At the WC level, K2CoF6 [Fm-3m, no. 225] shows a net spin moment of 0.11 μB/atom. According to DFT (r2SCAN), an Al atom occupying a Si lattice site (Al(Si)) in LaV2Si2C [P4/mmm, no. 123] (site fraction 1/8) has an a of 4.072 Å, a length of lattice vector c of 5.642 Å, an average bond length at the dopant site (5 nearest neighbors) of 2.604 Å and a ΔV_atom/V_atom of 0.950 %. According to hybrid DFT (HSE06), Zn substituting for Al in MgAl2O4 [Cmcm] (1 in 20) has an a of 2.783 Å, a unit cell dimension b of 9.202 Å, a length of lattice vector c of 9.365 Å, an average bond length at the dopant site (6 nearest neighbors) of 2.048 Å and a ΔV_atom/V_atom of 0.921 %. At the DFT (r2SCAN) level, Ag3CdHg2P3S12 [C2] shows a direction-averaged hole mass mh (harmonic mean) of 0.708 mₑ and a mixing enthalpy with respect to I-4 AgHgPS4 and I-4 AgCdPS4 of -0.086 meV/atom.